{"formula": "orthorhombic MnFeGe (manganese iron germanide)", "sg": "Pmmn", "case": "(010)-oriented surface, film thickness 9.4 Å", "xc": "r2SCAN meta-GGA", "work function Φ [eV]": 4.49}
{"formula": "monoclinic SrP4 (strontium phosphide)", "sg": "P21/c", "case": "neutral phosphorus vacancy defect (Vac(P)) (4-fold site), periodic cell with 30 atoms", "xc": "r2SCAN meta-GGA", "average outward displacement of the defect's nearest neighbors [Å]": -0.166, "greatest distance moved by any host atom [Å]": 0.625}
{"formula": "orthorhombic Sc2O2ClBr", "sg": "Pmm2", "case": "2D form, thickness of 3 layers", "xc": "r²SCAN+D3(BJ)", "calculated minimum vertical band gap [eV]": 3.701}
{"formula": "triclinic La-Y-Ni-Au compound LaY5Ni4Au4", "sg": "P1", "xc": "GGA-PBEsol", "ΔHf [eV atom⁻¹]": -0.65}